Calculated properties

## amorphous multicomponent oxide with In, Ga and Zn cations in a mole ratio of 2:1:3, O atom (bonded to 3 In and 1 Zn; to 2 In and 2 Zn without the defect; 3.05 Å from the defect) at interstitial H (charge +1; as a hydroxyl; nearest metals Zn at 2.5 Å, In at 2.7 Å, In at 2.7 Å, In at 2.7 Å and Zn at 2.9 Å)
DFT-r2SCAN results
remark: such values missed their lab check; a learned potential made the glass; includes a lasting rearrangement of the glass
quadrupole coupling C_Q of ¹⁷O: 1.98 MHz
field-gradient asymmetry η: 0.20

## gas-phase reaction InMe3 + H2O → InMe2(OH) + CH4
PBE0-D3(BJ) results
remark: not checked against measurements
reaction enthalpy at 298 K: -66.1 kJ/mol
reaction entropy at 298 K and 1 bar: -9 J/(mol K)

## hydroxylated rutile SnO2(110), with 4.7 terminal OH and 4.7 bridging OH per nm², after adsorbing 6.2 HF per nm², 1.29 nm² supercell
r2SCAN+rVV10 results
remark: sensitive to the slab's thickness
mean Bader charge (added H bonded to 1 O): 0.64 e
mean H-O bond length (added H bonded to 1 O): 0.976 Å

## Hf0.5Zr0.5O2 (Pca2₁) doped with Te at 12.5% of the cation sublattice, zero stress, single Hf14Zr14Te4O64 SQS, homogeneous polarization switching via the tetragonal phase
r2SCAN+rVV10 results
remark: the tetragonal structure is distorted
volume per cation site (at the transition state): 34.56 Å³
calculated band gap (at the transition state): 3.32 eV

## amorphous SiO2 film surface with an areal OH density of 4.1/nm², reaction O-H* + MoO2Cl2 → O-MoO2Cl* + HCl at a full inhibitor layer of 1,3-dimethylimidazol-2-ylidene (bound by IMe + H* → C5H9N2*; 0.7 per nm²), surface cell area 1.45 nm²
r2SCAN+rVV10 results
remark: not checked against measurements; one patch of a glass that a learned potential made; the slab has a lower form
transition-state energy (relative to the separated reactants): -0.23 eV
activation barrier (from the adsorbed state): 1.26 eV
reaction energy (from the separated reactants to the adsorbed products): -0.33 eV

## 4H-silicon carbide, Pd(Si) center, at the h site of Si, total magnetic moment 2 μ_B for q = 0 and 3 μ_B for q = -1
DD-r2SCAN results
remark: from an extrapolated curve; such barriers missed their lab check, and real ones can be far lower
classical capture barrier from the configuration-coordinate curves (hole capture at charge -1): 1.75 eV

## Ag solute at the (11-21)[1-100] symmetrical tilt grain boundary in hcp Ru, A = 0.84 nm² per solute
RPBE results
remark: the same calculation in r2SCAN missed its lab check
segregation energy from a substitutional site in bulk Ru (negative if bound) (most stable site): -0.46 eV

## *CH3CH → *CH3 + *CH on the Si-terminated (111) facet of C54-TiSi2
harmonic transition-state theory on optB88-vdW//rev-vdW-DF2 results
remark: the same calculation in rev-vdW-DF2 missed its lab check on barriers
log10 of the forward rate constant in s⁻¹ (200 °C): -4.4
log10 of the forward rate constant in s⁻¹ (300 °C): -1.2
log10 of the forward rate constant in s⁻¹ (400 °C): 1.0
log10 of the backward rate constant in s⁻¹ (300 °C, per site at unit coverages): -2.9

## gas-phase dissociative electron attachment e⁻ + ZnMe(NHtBu) → Zn(NHtBu)⁻ + CH3
ωB97M-V//ωB97X-D3(BJ) results
remark: not checked against measurements
thermochemical threshold energy at 0 K: 1.99 eV

## Mo(110) (clean surface), reaction [C4H9S]* + Mo(NMe2)4 → NMe2* + [C4H9S]Mo(NMe2)3 (Mo(NMe2)4 = tetrakis(dimethylamido)molybdenum) at a full inhibitor layer of butanethiol (bound by BuSH → C4H9S* + ½ H2; 5.9 per nm²), 10 Pa gas pressure, 1.54 nm² cell
transition-state theory on rev-vdW-DF2//r2SCAN+rVV10 results
remark: not checked against measurements; an inhibitor lifts off the surface, over an unknown barrier; from a constrained structure, not a true saddle; with estimated vibrations
log10 of the rate constant of the reaction from the adsorbed state in s⁻¹ (250 °C): -59.6

## gas-phase dissociation InMe2Et⁻ → InMeEt + CH3⁻
ωB97M-V//ωB97X-D3(BJ) results
remark: not checked against measurements
dissociation energy at 0 K: 2.90 eV

## Si dangling bond (three O back bonds) near the interface of SiO2 with the polar faces of 4H-SiC, 4.6 Å into the amorphous SiO2 from interface 1, the Si face, (0001), of 4H-SiC against SiO2, total charge +1, reaction: Si-H + H on an anion → bare Si + H2
DFT-r2SCAN results
remark: one path at one site in one model; the bonds that change differ from those named; only H's modes are counted; the same calculation in HSE06 missed its lab check
zero-point correction to the forward barrier (with hydrogen): -0.152 eV
zero-point correction to the forward barrier (with deuterium): -0.107 eV
zero-point correction to the reverse barrier (with hydrogen): 0.076 eV
zero-point correction to the reverse barrier (with deuterium): 0.053 eV
zero-point correction to the reaction energy (with hydrogen): -0.227 eV
zero-point correction to the reaction energy (with deuterium): -0.161 eV

## C2H5OH adsorbed on bare W(110), intact molecule, surface coverage 0.88 nm^-2
r2SCAN+rVV10 results
remark: this method missed its lab check
adsorption energy (negative if bound): -1.14 eV

## gaseous GaH2(NMe2), name: (dimethylamido)dihydridogallium
r2SCAN-D4//ωB97X-D3(BJ) results
remark: not checked against measurements; the ion is at best metastable
adiabatic electron affinity: 0.12 eV
anion vertical detachment energy: 0.80 eV

## an isolated pair of neutral Se and W atoms, lowest electronic state found, relative to the separate atoms
scalar-relativistic MP2 results
remark: not checked against measurements; lacks spin-orbit coupling, which matters here
interaction energy (1 Å apart): 192.2 eV
interaction energy (1.1 Å apart): 121.5 eV
interaction energy (1.2 Å apart): 78.15 eV
interaction energy (1.3 Å apart): 49.26 eV
interaction energy (1.4 Å apart): 29.48 eV
interaction energy (1.5 Å apart): 16.58 eV

## cyclo-[CH(SiH3)CHCHCHCH] on Si-terminated NiSi2(111)
rev-vdW-DF2 results
shortest bond from adsorbate C to surface Si: 2.02 Å
Si-H bond length within the adsorbate: 1.49 Å
Si-C bond length within the adsorbate: 1.90 Å
longest C-C bond length within the adsorbate: 1.55 Å

## wurtzite Al0.75Sc0.25N containing 12.5 at.% lutetium relative to total cations, zero stress, single Al30Sc12Lu6N48 SQS, lowest-energy unconstrained switching path found, 48 f.u. reversed
r2SCAN+rVV10 results
remark: not checked against measurements
switching barrier: 60.0 meV per formula unit

## amorphous HfO2 with 6.7 OH per nm², reaction [C4H9S]* + HfCl4 → Cl* + [C4H9S]HfCl3 at a full inhibitor layer of butanethiol (bound by BuSH + OH* → C4H9S* + H2O; 3.3 per nm²), 1.19 nm² cell, gas at 10 Pa
transition-state theory on ωB97M-V//r2SCAN+rVV10 results
remark: not checked against measurements; from a constrained structure, not a true saddle; one patch of a glass that a learned potential made; the products lie above the transition state; with estimated vibrations
log10 of the net rate per site in s⁻¹, ignoring competing reactions (150 °C): -4.3
log10 of the net rate per site in s⁻¹, ignoring competing reactions (250 °C): 0.4
log10 of the net rate per site in s⁻¹, ignoring competing reactions (350 °C): 2.7

## cation-codoped polar orthorhombic Hf0.5Zr0.5O2 containing Mg (3.12% of cation sites) and W (3.12% of cation sites), σ = 0, Hf15Zr15MgWO64 SQS (one configuration), monodomain, direction 1 = longest axis, direction 3 = +P defined from the fluorite structure
r2SCAN+rVV10 results
remark: not checked against measurements
elastic constant C11: 362 GPa
elastic constant C22: 390 GPa
elastic constant C33: 380 GPa
elastic constant C23: 125 GPa
elastic constant C13: 103 GPa
elastic constant C12: 139 GPa

## beta-Si3N4 (P63/m), C on N's site next to a vacancy of N, charge -1, spin 1/2, on the N site with 3 Si at a mean 1.73 Å and the N site with 3 Si at a mean 1.74 Å, about Cs symmetry
r2SCAN on HSE06 geometries results
net spin on all the C atoms: 0.01 electrons
net spin on all the N atoms: 0.29 electrons
net spin on all the Si atoms: 0.70 electrons

## hydroxylated α-Al2O3 substrate, (0001) face, bridging OH site density 15.3 nm⁻², reaction O-H* + TiCl4 → O-TiCl3* + HCl (first ligand exchange), 1.37 nm² supercell
HSE06-D3(BJ)//r2SCAN+rVV10 results
remark: r2SCAN+rVV10 missed its lab check on barriers
activation barrier (from an intermediate): 0.67 eV
transition-state energy (relative to the separated reactants): -1.05 eV
reverse barrier (from an intermediate): 0.73 eV
overall barrier (largest rise from any state to a later one, desorption included): 1.21 eV

## bond cleavage in Mo(NH3)Br4* yielding Mo(NH2)Br4* and H* on the Mo/N-terminated (001) facet of β-phase Mo2N
rev-vdW-DF2 results
remark: this method puts whole depositions too far uphill
reaction energy (each species adsorbed separately): -0.26 eV

## gas-phase dissociative ionization e⁻ + Si(NMe2)2(OMe) → Si(NMe2)2 + OCH3⁺ (rearranged) + 2 e⁻
ωB97M-V//ωB97X-D3(BJ) results
remark: not checked against measurements
thermochemical threshold energy at 0 K: 9.91 eV

## diamond cubic Si (Fd-3m), Ga on Si's site next to interstitial C, net spin 0 μB at charge +1 and 1 μB at charge 0, in a metastable form at charge +1
DFT-r2SCAN results
remark: one charge would lose its carrier to a band; such barriers missed their lab check, and real ones can be far lower
classical capture barrier from the configuration-coordinate curves (hole capture at charge 0): 0.36 eV
Marcus capture barrier (hole capture at charge 0): 0.40 eV

## gaseous BCl2Br, name: bromodichloroborane
B2GP-PLYP-D3(BJ)//ωB97X-D3(BJ) results
vertical ionization energy: 11.06 eV
adiabatic ionization energy: 10.80 eV

## isolated Ni atom on pristine Pnma-NiSi(010) (b < a, c)
transition-state theory on RPBE with r2SCAN+rVV10's prefactor results
remark: the same calculation in r2SCAN+rVV10 missed its lab check on barriers; the thin slab distorts; the surface is metastable, as it has a lower form
rate per path of hopping in the easiest direction (25 °C): 0.00020 s⁻¹
rate per path of hopping in the easiest direction (100 °C): 0.41 s⁻¹
rate per path of hopping in the easiest direction (250 °C): 2500 s⁻¹
rate per path of hopping in the easiest direction (400 °C): 300000 s⁻¹

## CCHCHCCO* → CCHCHC* + CO* on Rh(211)
rev-vdW-DF2 results
remark: this method missed its lab check
activation barrier from the adsorbed reactant: 0.51 eV

## the reactant complex of the gas-phase protolysis TaCl5 + HN(CH3)2 → Ta(N(CH3)2)Cl4 + HCl, singlet
PBE0-D3(BJ)//ωB97X-D3(BJ) results
remark: not checked against measurements
enthalpy at 298 K relative to the separated reactants: -123.7 kJ/mol

## free-standing (001) slab of tetragonal (P42/nmc) ZrO2 with 6 cation layers, each surface loses 2 O per 26 Å² cell and gains 2 F per O lost, hkl referred to a 3.6 × 3.6 × 5.2 Å cell
one-shot HSE06 on r2SCAN+rVV10 orbitals and geometries results
remark: this method missed its lab check; it may have no barrier to the lower form; only metastable; the k-mesh can miss a band edge
ionisation energy (from the bulk band edge, face with the higher vacuum level): 9.45 eV
ionisation energy (from the bulk band edge, face with the lower vacuum level): 9.42 eV

## amorphous InGaZnO4 (a-InGaZnO4), H atom (of a hydroxyl; nearest O at 0.986 and 1.85 Å; its O has Zn at 2.04 Å (which has 5 O), Ga at 2.17 Å (6 O), In at 2.32 Å (6 O)) at interstitial H (charge +1; as a hydroxyl; nearest metals Zn at 2.2 Å, In at 2.6 Å, Ga at 2.7 Å, In at 2.8 Å and Ga at 2.9 Å)
HSE06 on r2SCAN geometries results
remark: such values missed their lab check, which had only other elements; a learned potential made the glass
quadrupole coupling C_Q of ²H: 0.231 MHz
field-gradient asymmetry η: 0.08

## O at an interstitial site of the (101)[010] STGB in θ-CuAl2, GB solute coverage = 1.08 atoms nm⁻²
DFT-r2SCAN results
remark: a lower structure of the clean boundary exists
shortest O-Al distance: 1.84 Å
expansion normal to the boundary, relative to the clean one: 0.01 Å

## Sn substituting for Al at the Σ5 (310)[001] symmetric tilt grain boundary in CsCl-type RuAl, one solute atom per 0.84 nm²
DFT-PBEsol results
remark: not checked against measurements
Rice-Wang change in the work of separation per solute atom (negative if embrittling) (solute at its most stable site on either fracture surface): -0.94 eV